Simulation summary

1. aqueous [Hg(NH2OH)(OH)(H2O)2]⁺, distorted seesaw, singlet, ligand bound by 1 amine N, protonated at O on N; ligand, in any protonation state: hydroxylamine: ωB97M-V/SMD//B3LYP-D4 with no outer waters intrinsic atomic orbital charge on Hg 1.36 e, intrinsic atomic orbital charge on the NH2OH ligand 0.25 e, mean intrinsic atomic orbital charge per water ligand 0.02 e, intrinsic atomic orbital charge on the hydroxide ligand -0.64 e, intrinsic atomic orbital charge on the most positive H 0.430 e